At the optB88-vdW//r2SCAN+rVV10 level, the reaction Mo(CO)6 → Mo(CO)5* + CO* at a full inhibitor layer of butanoic acid (bound by nPrCOOH → C4H7O2* + ½ H2; 5.6 per nm²), less one molecule per cell, on pristine TiN(100) (1.78 nm² cell) (remark: not checked against measurements; a product has no bond to the surface, and might desorb) shows an energy change of reaction from isolated reactants to adsorbed products of 0.50 eV.

According to HSE06-D3(BJ)//r2SCAN+rVV10, tetrakis(dimethylamido)hafnium adsorbed on a full inhibitor layer of isopropanol (bound by iPrOH + OH* → C3H7O* + H2O; 5.0 per nm²) on amorphous HfO2 with 6.7 OH per nm² (1.19 nm² cell) (remark: not checked against measurements; one patch of a glass that a learned potential made) has an E_ads of the molecule (negative = bound) of -0.77 eV.

At the r2SCAN+rVV10 level, the reaction Ru(EtCp)2 → C14H17Ru* + H* (by C-H scission; Ru(EtCp)2 = bis(ethylcyclopentadienyl)ruthenium) at a full inhibitor layer of 1-octanethiol (bound by OctSH → C8H17S* + ½ H2; 5.7 per nm²) on bare Ru(0001) (1.57 nm² cell) (remark: not checked against measurements; from a constrained structure, not a true saddle; the inhibitors move aside, over an unknown barrier) shows a TS energy relative to separated reactants of 8.13 eV, a surface reaction barrier starting from the adsorbed state of 8.58 eV and a TS energy on the inhibited surface relative to that on the uninhibited surface, each at its best site of 10.42 eV.

According to r2SCAN+rVV10, the reaction C11H19O2* + H2 → Hthd + H* at a full inhibitor layer of 2,2,6,6-tetramethyl-3,5-heptanedione (enol) (bound by Hthd → C11H19O2* + ½ H2; 1.3 per nm²) on clean Mo(110) surface (1.54 nm² cell) has a lower bound on the imaginary frequency of the transition state of 1379 1/cm and a ZPE correction to the transition-state energy, relative to the separated reactants of 0.02 eV.

According to transition-state theory on r2SCAN+rVV10, tricarbonyl(trimethylenemethane)ruthenium adsorbed on a full inhibitor layer of octylphosphonic acid (bound by OctPO3H2 + OH* → PC8H18O3* + H2O; 4.1 per nm²), less one molecule per cell, on amorphous SiO2 with 4.1 OH per nm² (1.45 nm² cell, gas at 10 Pa) (remark: not checked against measurements; one patch of a glass that a learned potential made; the reference layer relaxed to a lower form; the slab has a lower form; with estimated vibrations) has a log10 of the equilibrium fractional coverage by the intact molecule at 250 °C, ignoring reactions of -9.1.

At the transition-state theory on rev-vdW-DF2//r2SCAN+rVV10 level, the reaction [C5H4N]* + Mo(cht)(CO)3 → [C5H4N]Mo(cht)(CO)2* + CO (Mo(cht)(CO)3 = tricarbonyl(cycloheptatriene)molybdenum) at a full inhibitor layer of pyridine (bound by pyridine → C5H4N* + ½ H2; 4.7 per nm²) on bare W(110) (1.48 nm² cell, gas at 10 Pa) (remark: not checked against measurements; a higher saddle may lie on the way; a spectator ligand has slipped on or left its metal; an unconfirmed saddle; with estimated vibrations) shows a log10(k/s⁻¹) from the adsorbed state at 250 °C of -15.9.

At the transition-state theory on r2SCAN+rVV10 level, the reaction C4H12NOSi* + H2 → C4H13NOSi + H* at a full inhibitor layer of bis(dimethylamino)dimethylsilane (bound by SiMe2(NMe2)2 + H* → SiC4H12N* + C2H7N; 2.0 per nm²) on a-MoO3 with 4.1 OH/nm² (Mo native oxide model) (1.46 nm² cell, gas at 10 Pa) (remark: this method missed its lab check on layers' densities and losses; one patch of a glass that a learned potential made; with estimated vibrations) shows a log10 of the prefactor of the reaction from the adsorbed state in s⁻¹ at 250 °C of 12.1 and a log10(k/s⁻¹) from the adsorbed state at 250 °C of -6.9.

According to rev-vdW-DF2//r2SCAN+rVV10, the reaction O-H* + Zr(NMe2)4 → O-Zr(NMe2)3* + HNMe2 (Zr(NMe2)4 = tetrakis(dimethylamido)zirconium) at a full inhibitor layer of butanethiol (bound by BuSH + OH* → C4H9S* + H2O; 3.0 per nm²), less one molecule per cell, on hydroxylated monoclinic ZrO2 (-111) surface with a bridging OH density of 4.5 nm⁻² (1.33 nm² cell) (remark: not checked against measurements; other bonds change too) has an energy change of reaction from isolated reactants to adsorbed products of -1.03 eV and a reaction energy between isolated reactants and isolated products of -0.53 eV.

At the transition-state theory on rev-vdW-DF2//r2SCAN+rVV10 level, the reaction Hf(MeCp)2Me2 → Hf(MeCp)2Me* + Me* (Hf(MeCp)2Me2 = dimethylbis(methylcyclopentadienyl)hafnium) at a full inhibitor layer of butanethiol (bound by BuSH → C4H9S* + ½ H2; 6.1 per nm²), less one molecule per cell, on bare Cu(111) (1.48 nm² cell, gas at 10 Pa) (remark: not checked against measurements; a higher saddle may lie on the way; a surface atom is drawn up, over an unknown barrier; from a constrained structure, not a true saddle; its electronic state is in doubt; the inhibitors move aside, over an unknown barrier; with estimated vibrations) shows a log10(k/s⁻¹) from the adsorbed state at 250 °C of -18.7.

According to transition-state theory on HSE06-D3(BJ)//r2SCAN+rVV10, the reaction [C6H5O]* + HfCl4 → Cl* + [C6H5O]HfCl3 at a full inhibitor layer of phenol (bound by phenol → C6H5O* + H*; 1.7 per nm²), less one molecule per cell, on a-Si3N4 with an areal density of 4.3 per nm² for NH2 and 4.3 per nm² for NH (1.16 nm² cell, gas at 10 Pa) (remark: not checked against measurements; an unconfirmed saddle; its edge-sharing tetrahedra may be unusually reactive; one patch of a glass that a learned potential made; the slab has a lower form; with estimated vibrations) has a log10 of net reaction events per site per second at 150 °C, disregarding competing reactions of -15.4, a log10 of net reaction events per site per second at 250 °C, disregarding competing reactions of -10.0 and a log10 of net reaction events per site per second at 350 °C, disregarding competing reactions of -6.3.

According to rev-vdW-DF2//r2SCAN+rVV10, the reaction C2H5O* → C2H5* + O* at a full inhibitor layer of ethanol (bound by EtOH → C2H5O* + ½ H2; 5.4 per nm²) on clean Co(0001) surface (1.47 nm² cell) (remark: r2SCAN+rVV10 missed its lab check on layers' densities and losses; the products may lie far above their lowest places) has a ΔEr (products adsorbed on the surface) of 0.36 eV.

At the transition-state theory on r2SCAN+rVV10 level, tetrakis(dimethylamido)hafnium adsorbed on a full inhibitor layer of acetylacetone (enol) (bound by Hacac + OH* → C5H7O2* + H2O; 2.5 per nm²) on disordered RuO2 on Ru(0001) with an OH density of 3.8 nm⁻² (ruthenium native-oxide model) (1.57 nm² cell) (remark: not checked against measurements; its electronic state is in doubt; one patch of a glass that a learned potential made; with estimated vibrations) shows an activation energy for molecular desorption from the Arrhenius equation at 250 °C of 1.42 eV, a lg(A/s⁻¹) for desorption of the undissociated molecule, T = 250 °C of 22.2, a log10 of the rate coefficient for molecular desorption in s⁻¹ at 150 °C of 5.3, a log10 of the rate coefficient for molecular desorption in s⁻¹ at 250 °C of 8.5 and a log10 of the rate coefficient for molecular desorption in s⁻¹ at 350 °C of 10.7.